Simulation summary

Crystal, System, Theory, Remark, Shift of the vacuum level by the adsorbate (relative to the adsorbate-free surface) [eV]
amorphous SiO2 terminated with 2.1 OSiMe3 and 2.1 OH per nm², "intact adsorbed HfF4, coverage = 0.69/nm2", r2SCAN on r2SCAN+rVV10 geometries, "one small patch, and a learned potential made the glass; the surface is metastable, as it has a lower form", 0.50
clean monoclinic HfO2(001) slab, "intact adsorbed TaCl5, coverage = 0.95/nm2", r2SCAN on r2SCAN+rVV10 geometries, "the surface is metastable, as it has a lower form; at best metastable, as a reacted form is lower", 0.23